DFT results

| Crystal | Space group | Method | Volume [Å^3/atom] |
|---|---|---|---|
| Ag₂ZnPbS₄ | I4̄2m | DFT-r2SCAN | 23.6 |
| Ba4EuTi2N6 | P-1 | PBE+U | 19.7 |